Simulation summary

1. adsorbate-free W(110), adsorbed product of the step H2 → H* + H* (H2 dissociates at a bond to H), adsorbed at a surface density of 0.88 × 10¹⁴ per cm²: r2SCAN on r2SCAN+rVV10 geometries (remark: the product may have lower forms) work function with the adsorbate present 4.85 eV
2. interstitial H in amorphous In-Sn oxide (In:Sn = 9:1), charge -1, as a hydroxyl whose O is bonded to In at 2.05 Å, In at 2.24 Å, In at 2.25 Å, with the next O 1.38 Å from H: r2SCAN (remark: a learned potential made the glass; this method's wavenumbers just missed their lab check) O-H stretching frequency in the harmonic approximation 2302 cm⁻¹, length of the O–H bond 1.038 angstrom, net charge on H by Bader partitioning 0.62 e
3. dissociation of adsorbed AlH(CH₃)₂I into AlH(CH₃)₂* and I* on Al-terminated Al₃Ta(110): harmonic transition-state theory on r2SCAN+rVV10//rev-vdW-DF2 (remark: the same calculation in rev-vdW-DF2 missed its lab check on barriers; the barrier may be too low, as DFT didn't follow the whole path) log10(k1/s⁻¹), forward step, T = 200 °C 8.8, log10(k1/s⁻¹), forward step, T = 300 °C 9.4, log10(k1/s⁻¹), forward step, T = 400 °C 9.7, 300 °C reverse rate constant per site at unit coverages, log10(k/s⁻¹) 5.7
4. Pt(MeCp)Me3 adsorbed on fluorinated monoclinic HfO2(-111), with 18.3 F per nm², coverage 0.76 per nm², intact: rev-vdW-DF2//r2SCAN+rVV10 (remark: not checked against measurements; the surface is metastable, as it has a lower form; a bond of the surface opens) ΔE_ads (negative means binding) -0.56 eV